Simulation summary

Compound, Symmetry, Theory, Result
Cu5Na2O14Si4, "P-1, No. 2", r2SCAN+U, crystal density 3.94 g cm⁻³; signed distance to the hull of all other phases (positive above) 13 meV per atom
HfTe2, "P-3m1, No. 164", "r2SCAN, from the optical spectrum", plasma frequency of the conduction electrons 1.74 eV